{"compound": "(0001)-oriented hexagonal Cr1 Rh2 surface", "space_group": "P6_3/mmc, no. 194", "system": "6.4 Å film", "method": "SCAN+rVV10", "DOS near E_F (about ±0.2 eV) [states/eV per atom]": 0.641}
{"compound": "rhombohedral Cd6 Hg1 S5 Se2", "space_group": "R3m, no. 160", "system": "neutral point defect V(Se) (next to 1 Cd and 3 Hg), 42-atom cell, from the pure elements", "method": "hybrid DFT (HSE06)", "formation energy E_f [eV]": 1.8}
{"compound": "CaAgAsO4", "space_group": "I-4", "method": "MACE-MPA-0 (machine-learned potential)", "B_0 [GPa]": 45}
{"compound": "InAlPSb", "space_group": "Pmm2", "system": "neutral In vacancy (site 1 of 3), 24-atom cell, from the pure elements", "method": "DFT-PBEsol", "formation energy E_f [eV]": 1.2}
{"compound": "orthorhombic Cu6 Fe1 Pd5", "space_group": "Immm, no. 71", "method": "PBEsol+DMFT", "max. long-lived d moment (PM state) [Bohr magnetons]": 2.776, "highest instantaneous on-site magnetic moment of the d electrons [Bohr magnetons]": 2.878}
{"compound": "tetragonal Au2 Pd5 Te1", "space_group": "I4/mmm, no. 139", "method": "PET-OMAD-S (machine-learned potential)", "formation energy from the elements [eV atom⁻¹]": -0.2}
{"compound": "hexagonal Mo1 Ni5", "space_group": "P-62m, no. 189", "method": "EAM (force field)", "V/N [Å3/atom]": 12}
{"compound": "rhombohedral O6 Os1 Pb1 Tl2", "space_group": "R-3, no. 148", "system": "point defect Zr(Tl), 1 in 6", "method": "Hartree-Fock", "remark": "doubtful", "total spin magnetic moment of the cell [Bohr magnetons]": 1, "max. atomic spin moment m_s [Bohr magnetons]": 2.667}